DFT results

| Formula | Symmetry | System | Method | Remark | Result | experiment |
|---|---|---|---|---|---|---|
| calcium cadmium cobalt oxide (CaCdCo4O8) | #216 | pressure: 10 GPa | HSE06 | - | calculated smallest valence-to-conduction band gap at the same k-point 3.799 eV | - |
| MoW3 | Fm-3m | +2% biaxial strain in the (001) plane | PBEsol | - | average volume per atom 16.0 Å3/atom | - |
| In3P2As | Cm | - | GFN1-xTB (tight binding) | - | Voigt–Reuss–Hill shear modulus 21.77 GPa; Hill Young's modulus E_H 58.53 GPa; polycrystalline Poisson's ratio ν (Hill average) 0.344; H_V (empirical estimate) 3.288 GPa; longitudinal sound velocity v_l (polycrystalline) 4.311 km s⁻¹; aggregate shear-wave velocity V_S 2.103 km s⁻¹ | - |
| In2GaPSb2 | P3m1 | - | LDA | - | formation energy -0.12 eV/atom | - |
| Cd3 Hg1 S1 Te3 | #44 | - | LDA | - | energy per atom referenced to the R3m atomic arrangement 0.162 meV/atom | - |
| manganous bromide (MnBr2) | #12 | - | LDA | - | largest on-site spin moment 4.738 Bohr magnetons | MnBr2 (trigonal, P-3m1): ordered moment 5 μB (for Mn, 1.35 K) |
| H1 I1 Ni1 | #194 | +0.75% uniaxial deformation along [0001] | PBE | - | lattice parameter a 4.399 angstrom; c lattice constant 6.506 angstrom; ρ 5.685 g/cm3; average nearest-neighbor distance ⟨d_NN⟩ 1.931 angstrom; shortest H nearest-neighbour distance 1.626 angstrom; largest H–ligand distance in the first coordination shell 1.626 angstrom | - |
| Mn1 O7 Sb2 Zn1 | #5 | +0.8% uniaxial deformation along [010] | SevenNet-0 (machine-learned potential) | - | E_strain 0.102 meV/atom; uniaxial stress (tension positive) 0.280 GPa | - |
| intermetallic Mo3Ni | #221 | - | PET-OMat-S (machine-learned potential) | - | longitudinal sound velocity v_l (polycrystalline) 5.309 km s⁻¹; aggregate shear-wave velocity V_S 2.156 km s⁻¹; θ_D^el 298.4 K | - |
| Ti | Im-3m | - | CHGNet 0.3.0 (machine-learned potential) | doubtful: the cell is unstable against strain in DFT | elastic stiffness c11 65.72 GPa; elastic stiffness c12 73.64 GPa; elastic stiffness c44 16.14 GPa | - |
| CdZn5SeTe5 | P3m1 | +2.4% biaxial strain in the (11-20) plane, other dimensions held | vdW-DF | - | calculated band-gap energy 0.51 eV | - |
| Al2 As1 Ga1 P2 | #156 | biaxially strained by -3% in the (10-10) plane | PET-OMAD-S (machine-learned potential) | - | E_strain 18.15 meV/atom; mean in-plane stress (negative in compression) -4.676 GPa | - |